Simulation summary

Y2Sc2Ge2O (I4/mmm) / r²SCAN / plasma frequency: 2.51 eV / v$_{F}$,rms: 3.72 ×10⁵ m/s / bulk resistivity × electron mean free path: 29.9 ×10⁻¹⁶ Ω m² / minimum unscreened plasma frequency: 2.16 eV / ω$_{p}$,max: 2.68 eV / ρ$_{0λ}$ along the best axis: 26.8 ×10⁻¹⁶ Ω m²
cubic SrPdAu$_{4}$ intermetallic (F$\bar{4}$3m, cubic) / r²SCAN / Pd 4d orbital occupancy per atom: 9.7 / Pd 4d-band center vs. E$_{F}$ (occupied states): -1.50 eV / Au 5d orbital occupancy per atom: 9.7 / Au 5d-band center vs. E$_{F}$ (occupied states): -4.57 eV